transition-state theory on rev-vdW-DF2//r2SCAN+rVV10 run on dehydrated amorphous SiO2 with 1.4 free OH groups per nm² and strained, exposed Si atoms, tetrakis(dimethylamido)hafnium adsorbed on a full inhibitor layer of aniline (bound by aniline → C6H6N* + H*; 1.4 per nm²), 1.45 nm² supercell (remark: not checked against measurements; one patch of a glass that a learned potential made; the slab has a lower form; with estimated vibrations) finished: Ea(molecular desorption, 250 °C) in the Arrhenius rate law = 1.51 eV, decadic logarithm of the molecular desorption rate constant in s⁻¹ at 150 °C = 4.3, decadic logarithm of the molecular desorption rate constant in s⁻¹ at 250 °C = 7.7, decadic logarithm of the molecular desorption rate constant in s⁻¹ at 350 °C = 10.1
transition-state theory on rev-vdW-DF2//r2SCAN+rVV10 run on pristine TiN(100), reaction GaMe3 → GaMe2* + Me* (GaMe3 = trimethylgallium) at a full inhibitor layer of aniline (bound by aniline → C6H6N* + ½ H2; 4.5 per nm²), less one molecule per cell,, lateral cell area 1.78 nm², under 10 Pa of gas (remark: not checked against measurements; from a constrained structure, not a true saddle; with estimated vibrations) finished: Arrhenius activation energy for reaction from the adsorbed state (250 °C) = 0.54 eV, log10 of the rate constant from the adsorbed state in s⁻¹ at 250 °C = 5.4, lg(k_rev/s⁻¹), T = 250 °C = 12.2, base-10 logarithm of the per-site forward rate in s⁻¹ at 250 °C, assuming no reverse reaction = -1.0
transition-state theory on r2SCAN+rVV10 run on OH-covered m-HfO2(-111) (terminal hydroxyls: 2.3 nm⁻², bridging hydroxyls: 2.3 nm⁻²), reaction O-[C3H9Si]* + MoO2Cl2 → O-MoOCl2(O[C3H9Si])* at a full inhibitor layer of (dimethylamino)trimethylsilane (bound by SiMe3(NMe2) + H* → SiC3H9* + C2H7N; 3.1 per nm²), less one molecule per cell,, lateral cell area 1.31 nm², under 10 Pa of gas (remark: not checked against measurements; a higher saddle may lie on the way; the product can fall back, so it assumes a further step that takes 1 s; the reference layer relaxed to a lower form; with estimated vibrations) finished: log10 of the net rate per site in s⁻¹ at 250 °C, ignoring competing reactions = 0.1, log10 of the net rate per site in s⁻¹ at 400 °C, ignoring competing reactions = 0.1, log10 of the net rate per site in s⁻¹ at 550 °C, ignoring competing reactions = -1.1
r2SCAN+rVV10 run on bare W(110), MoO2Cl2 adsorbed on a full inhibitor layer of ethanol (bound by EtOH → C2H5O* + ½ H2; 6.7 per nm²), less one molecule per cell,, 1.48 nm² cell (remark: not checked against measurements; it binds more strongly between the inhibitors; the adsorbed precursor is ionized, so this holds only at about one per cell; the reference layer relaxed to a lower form) finished: adsorption energy of the intact molecule, negative when bound = -0.93 eV